Q: What does DFT-PBEsol give for BeZn3S4 in P3m1?
A: The energy of formation is -0.85 eV per atom.

Q: What does DFT-PBEsol give for BaIn2HfO6 in P4/mmm?
A: The energy of formation is -1.87 eV per atom.

Q: What does PET-OMat-S (machine-learned potential) give for GaAlPSb in Pmm2?
A: The energy of formation is -0.27 eV per atom.

Q: What does LAK give for BaSrNb2O6 in P4/mmm (remark: doubtful: it includes the strain energy of another functional's geometry)?
A: The energy of formation is -3.14 eV per atom.

Q: What does MACE-MPA-0 (machine-learned potential) give for ThAu2 in P6/mmm?
A: The energy of formation is -0.72 eV per atom.

Task: estimate the DFT-PBEsol result for KNCO in R3m.
Answer: energy of formation -1.02 eV per atom

Task: estimate the DFT (LDA) result for aluminium antimonide (AlSb) in P6_3/mmc.
Answer: energy of formation -0.01 eV per atom
In the lab, AlSb (F-43m) shows a formation enthalpy of -12.034 kcal/mol, or -0.26092 eV/atom (298 K).

Q: What does DFT-PBEsol give for In3GaN4 in P3m1?
A: The energy of formation is -0.09 eV per atom.

Q: What does WC give for CoRu3AgCd3 in P4mm (remark: doubtful: it includes the strain energy of another functional's geometry)?
A: The energy of formation is 0.35 eV per atom.

Q: What does MACE-MPA-0 (machine-learned potential) give for LaAgOTe in P3m1?
A: The energy of formation is -1.57 eV per atom.

Q: What does MACE-MPA-0+D3(BJ) (machine-learned potential) give for InSb3Se2Te4 in Cm?
A: The energy of formation is -0.22 eV per atom.

Q: What does DFT-PBE give for CuMnV2S7 in C2 (remark: doubtful: it includes the strain energy of another functional's geometry)?
A: The energy of formation is -0.46 eV per atom.